Rh4Ge3Sb (space group Pm) | r2SCAN | atomic volume: 16.1 Å³/atom
Cu₂VO₃(PO₄) (space group Cm) | r²SCAN+U+rVV10 | atomic volume: 11.2 Å³/atom